- tetragonal platinous sulfide, -1% uniaxial strain along [100]: GGA-PBEsol lowest optical phonon at the zone centre (negative if imaginary) 107.4 cm⁻¹
- Mg2 Sn2 Sr1 in I4/mmm, -1.2% uniaxial strain along [110]: MACE-MPA-0 (machine-learned potential) lowest optical phonon at the zone centre (negative if imaginary) 49.29 cm⁻¹
- As1 Ga3 In1 P3 in P3m1: PET-MAD-S 1.6 (machine-learned potential) lowest optical phonon at the zone centre (negative if imaginary) 51.92 cm⁻¹
- InGa4As2Sb3 in R3m, -0.75% uniaxial strain along [0001]: GGA-PBEsol lowest optical phonon at the zone centre (negative if imaginary) 31.56 cm⁻¹
- PbS2 in Pnnm: GGA-PBEsol lowest optical phonon at the zone centre (negative if imaginary) -48.65 cm⁻¹
- NbIrCuPt in Pmmm: HSE lowest optical phonon at the zone centre (negative if imaginary) 86.81 cm⁻¹
- Al4 As3 Ga1 N2 in I$\bar{4}$m2, on the lattice of GaAl4N2P3: r²SCAN lowest optical phonon at the zone centre (negative if imaginary) 62.07 cm⁻¹
- 1T-niobium(IV) telluride, +0.75% uniaxial strain along [11-20]: HSE06+D3(BJ) lowest optical phonon at the zone centre (negative if imaginary) 122.3 cm⁻¹
- zinc silicon diarsenide in R3m, at 6 GPa: GGA-PBEsol lowest optical phonon at the zone centre (negative if imaginary) 52.66 cm⁻¹
- Ca3 Hf3 P4 Sb2 in P$\bar{1}$: PET-MAD-S 1.6 (machine-learned potential) lowest optical phonon at the zone centre (negative if imaginary) 74.61 cm⁻¹
- F3 Na3 O3 W1 in R3: r²SCAN+D3(BJ)-ATM lowest optical phonon at the zone centre (negative if imaginary) 130.7 cm⁻¹, mean electronic relative permittivity 2.404, long-wavelength refractive index (mean over directions) 1.550, birefringence (extraordinary less ordinary index) -0.082
- Hg3 S2 Se1 in R3m: PET-OMat-S (machine-learned potential) lowest optical phonon at the zone centre (negative if imaginary) 17.05 cm⁻¹